Computed values

Compound  System  Method  Remark  Result
gaseous W(PF3)2⁺  quartet, cation of: bis(trifluorophosphine)tungsten  ωB97M-V//ωB97X-D3(BJ)  a ground state's spin is unsure  electronic energy of the S = 5/2 state relative to the S = 3/2 state 0.07 eV
gaseous MnH(CO)4⁺  quartet, cation of: tetracarbonylhydridomanganese  PBE0-D3(BJ)//ωB97X-D3(BJ)  a ground state's spin is unsure  electronic energy of the S = 5/2 state relative to the S = 3/2 state 0.46 eV; electronic energy of the doublet relative to the quartet 0.14 eV
gaseous Cr(CO)2⁻  quartet, anion of: dicarbonylchromium  PBE0-D3(BJ)//ωB97X-D3(BJ)  the sextet is spin-contaminated, so the true gap may differ much; a ground state's spin is unsure  electronic energy of the S = 5/2 state relative to the S = 3/2 state -0.06 eV